First-principles data

crystal & case & functional & remark & result \\
\hline
dangling bond on a Si atom back-bonded to two Si atoms and one O atom near the HfO$_2$/SiO$_2$/Si(001) interface (model 2) & 0.5 Å into the Si from interface 1, the upper (001) face of Si against SiO2, total charge 0, reaction: Si• + H2O → Si-OH + H & LC-ωPBE & one path at one site in one model; the released atom ends up bonded, not free; not checked against measurements & relative energy of the initial state (zero: separated neutral dangling bond and H$_2$O gas molecule) -0.12 eV; transition-state energy relative to the isolated neutral dangling bond and gas-phase H$_2$O 0.44 eV; energy of the reaction-path end point relative to the neutral dangling bond and H$_2$O at infinite separation -1.90 eV \\
Si dangling bond back-bonded to two C and one O near the SiO$_2$/3C-SiC(001) interface & 0.8 Å into the 3C-SiC from interface 1, total charge 0, reaction: Si• + H2O → Si-OH + H & DFT (r2SCAN) & one path at one site in one model; the bonds that change differ from those named; not checked against measurements & relative energy of the initial state (zero: separated neutral dangling bond and H$_2$O gas molecule) -0.32 eV \\
an As dangling bond (backed by three Ga) near the interface of HfO2 on GaAs(110) & 1.2 Å into the GaAs from interface 2, the lower (110) face of GaAs against HfO2, total charge 0, reaction: As• + H2O → As-OH + H & LC-ωPBE & one path at one site in one model; the released atom ends up bonded, not free; an end point may not be fully relaxed; the path dips below its start; not checked against measurements & relative energy of the initial state (zero: separated neutral dangling bond and H$_2$O gas molecule) -0.46 eV \\
Si DB backed by three O atoms near the Si(110)/SiO$_2$ interface & 4.3 Å into the amorphous SiO2 from interface 2, total charge 0, reaction: Si• + H2O → Si-OH + H & LC-ωPBE & one path at one site in one model; an end point may not be fully relaxed; the path dips below its start; not checked against measurements & relative energy of the initial state (zero: separated neutral dangling bond and H$_2$O gas molecule) 0.10 eV \\